polar Pca2_1 HfO$_{2}$(111) slab between the (0001) faces of two ruthenium electrodes shorted together, 6 cation planes thick, hcp Ru strained to fit the film, abrupt single-domain model, polarization counted from cubic fluorite, with 1/2 O added and 1/2 H added for each outermost cation at its top interface, polarized away from the top interface; r2SCAN+rVV10 (remark: not checked against measurements; includes any change in the interface's reconstruction); energy change from the stoichiometric interface relative to O$_{2}$ and H$_{2}$ at 0 K, uncorrected -2.89 eV per OH added